Within optB88-vdW//r²SCAN+rVV10, the reaction MoO2Cl2 → MoO2Cl* + Cl* at a full inhibitor layer of 3-hexyne (bound by hexyne → C6H9* + ½ H2; 3.2 per nm²), less one molecule per cell, on bare ruthenium(0001) (1.57 nm² cell) (remark: not checked against measurements) is found to have a reaction energy before product desorption, relative to the separated reactants of -2.23 eV.
The reaction MoO2Cl2 → MoOCl2* + O* at a full inhibitor layer of acetic acid (bound by AcOH → C2H3O* + O* + ½ H2; 3.9 per nm²) on bare molybdenum(110) (1.54 nm² cell) was studied in rev-vdW-DF2//r²SCAN+rVV10 (remark: not checked against measurements), where its reaction energy before product desorption, relative to the separated reactants equals -2.15 eV.
the reaction CHC(O)O* → CO2* + CH* on Rh(211) was studied in RPBE//rev-vdW-DF2 (remark: not checked against measurements), where its ΔE of reaction with adsorbates at infinite separation equals -0.49 eV.
Within r²SCAN on r²SCAN+rVV10 geometries, the reaction Si-H + HF → Si-F + H2 of one molecule with one Si-H bond in hydrogenated amorphous silicon carbonitride (a-SiCN:H, 21 at.% H, Si46N32C26H28 cell) (at one 1.49 Å bond picked as typical, with the attacked Si bonded to H at 1.49, N at 1.80, C at 1.88 and C at 1.96 Å, and the leaving H to 1 Si) (remark: the same calculation in r2SCAN+rVV10 missed its lab check on reaction energies; the glass is a bond-switching model; this glass's gap and easiest reactions may be those of defects) is found to have a reaction energy ΔE (from the isolated molecule and bare glass, byproduct released as gas, negative if favorable) of -1.49 eV.
The reaction HfCp(NMe2)3 → C11H22HfN3* + H* (by C-H scission; HfCp(NMe2)3 = (cyclopentadienyl)tris(dimethylamido)hafnium) at a full inhibitor layer of hexafluoroacetylacetone (enol) (bound by Hhfac → C5HO2F6* + ½ H2; 2.7 per nm²), less one molecule per cell, on bare copper(111) (1.48 nm² cell) was studied in optB88-vdW//r²SCAN+rVV10 (remark: not checked against measurements; a product has no bond to the surface, and might desorb; the inhibitors move aside, over an unknown barrier), where its reaction energy before product desorption, relative to the separated reactants equals -1.17 eV.
Al(CH3O)(CH3)2(a) → Al(CH3O)(CH3)(a) + CH3(a) at the Al-terminated Al3Ta(110) surface was studied in RPBE//rev-vdW-DF2 (remark: this method puts whole depositions too far uphill), where its ΔE of reaction with adsorbates at infinite separation equals 0.06 eV.
Within optB88-vdW//rev-vdW-DF2, the reaction Al(CH3CH(CH2)CH3)(CH3CH(CH3)O)* → Al(CH3CH(CH2)CH3)* + CH3CH(CH3)O* on Al-terminated γ-TiAl(110) (remark: this method puts whole depositions too far uphill) is found to have a ΔE of reaction with adsorbates at infinite separation of 0.25 eV.
The reaction O-Hf(NEtMe)3* + MeNH2 → O-Hf(NHMe)(NEtMe)2* + HNEtMe (co-reactant's ligand exchange; following O-H* + Hf(NEtMe)4 → O-Hf(NEtMe)3* + HNEtMe; the grafted Hf is bonded to one O and one OH of the surface) on α-cristobalite SiO2(101) with 4.9 single silanols per nm² (1.63 nm² cell) was studied in rev-vdW-DF2//r²SCAN+rVV10 (remark: not checked against measurements; other bonds change too), where its energy change on going from the separated reactants to the separated products equals -1.15 eV and its reaction energy excluding product desorption (separated reactants to adsorbed products) equals -0.70 eV.
Within optB88-vdW//rev-vdW-DF2, the reaction Ta(HBr)(NH2)Br3* → Ta(NH2)Br3* + HBr* on N-terminated ε-TaN(10-11) (remark: this method puts whole depositions too far uphill) is found to have a ΔE of reaction with adsorbates at infinite separation of -0.94 eV.
the formation of Ni(TMEDA)Cl* and AlClI2* from Ni(TMEDA)Cl2* and AlI2* over Al/Ni-terminated NiAl(110) (tmeda: tetramethylethylenediamine) was studied in RPBE//rev-vdW-DF2 (remark: this method puts whole depositions too far uphill; a pose with a barely broken bond is lower), where its ΔE of reaction with adsorbates at infinite separation equals -0.85 eV.
Ti adatom formation via Ti(CH3CH(CH3)O)* → Ti* + CH3CH(CH3)O* on the Al-terminated (110) face of Al3Ti was studied in RPBE//rev-vdW-DF2 (remark: this method puts whole depositions too far uphill), where its ΔE of reaction with adsorbates at infinite separation equals 0.97 eV.
Within r²SCAN+rVV10//rev-vdW-DF2, the reaction CHNC(CH3)NC* → CNC(CH3)NC* + H* on Ni(111) (remark: not checked against measurements) is found to have a ΔE of reaction with adsorbates at infinite separation of -0.70 eV.
the elementary step *SiI2OC(CH3)(CHC(CH3)(O)) → *acac + *SiI2 over PtSi(011) (Si-terminated, cell with b < a < c) (acac: acetylacetonate) was studied in RPBE//rev-vdW-DF2 (remark: not checked against measurements), where its ΔE of reaction with adsorbates at infinite separation equals 0.43 eV.
Within r²SCAN+rVV10, the etch step *WBr + *Br → WBr2(g) (the W is an adatom, and takes Br from the terrace) on W(110) with its terrace covered by 0.9 Br per nm² (1.13 nm² cell) (remark: not checked against measurements; the initial surface has a lower form) is found to have an energy change of the surface reaction up to the adsorbed products, without desorption of -0.09 eV.
The reaction [C6H6N]* + Mo(NtBu)2(NMe2)2 → NMe2* + [C6H6N]Mo(NtBu)2(NMe2) (Mo(NtBu)2(NMe2)2 = bis(tert-butylimido)bis(dimethylamido)molybdenum) at a full inhibitor layer of aniline (bound by aniline + OH* → C6H6N* + H2O; 4.5 per nm²) on a-Al2O3 slab with 7.2 surface OH per nm² (1.11 nm² cell) was studied in ωB97M-V//r²SCAN+rVV10 (remark: not checked against measurements; a surface atom is drawn up, over an unknown barrier; one patch of a glass that a learned potential made; the slab has a lower form), where its ΔEr for non-interacting reactants going to non-interacting products equals 3.71 eV.
Within optB88-vdW//rev-vdW-DF2, surface decomposition of CH3F* to CH3* + F* on the Si termination of NiSi2(111) (remark: not checked against measurements) is found to have a ΔE of reaction with adsorbates at infinite separation of -2.74 eV.